Simulation summary

With GGA-PBEsol, we obtain for adsorbed atomic N on the (110) surface of Mo (Im-3m) (unreconstructed, with the step along [1-11], on the vicinal (5 4 -1) surface with terraces 11.5 Å wide, one N per 8.1 Å of step, with N at the step, bonded to 1 Mo of the terrace, 2 Mo of the step's foot and 1 Mo of the step's edge) (remark: not checked against measurements; on a coarse k-mesh; may be a saddle) a relative energy ΔE with respect to the preferred site at the step of 0.19 eV.

With GGA-PBEsol, we obtain for the Se adatom on the (111) surface of cubic copper (Fm-3m) (unreconstructed vicinal (332), close-packed B-type steps (triangular microfacet), terrace width 11.7 Å, one Se per 7.6 Å of step length, Se at a step site bound to 2 step-edge Cu) (remark: not checked against measurements; on a coarse k-mesh; may be a saddle) a relative energy ΔE with respect to the preferred site at the step of 0.89 eV.

With GGA-PBEsol, we obtain for adsorbed atomic N on the (0001) surface of Ru (P63/mmc) (unreconstructed, with the A step (close-packed, with a square microfacet), on the vicinal (01-19) surface with terraces 10.5 Å wide on average, between A and B steps in turn, one N per 8.1 Å of step, with N at the step, bonded to 2 Ru of the step's edge and 2 Ru of the step's foot) (remark: not checked against measurements; on a coarse k-mesh; may be a saddle) a relative energy ΔE with respect to the preferred site at the step of 0.63 eV.